F6MnNiZn (P-31c), 300 K by r²SCAN+U => cubic-to-harmonic force ratio in percent at classical thermal displacements 22, four-phonon share of heat-carrying phonon scattering in per cent 7, percentage of lattice thermal conductivity from wave-like tunnelling 10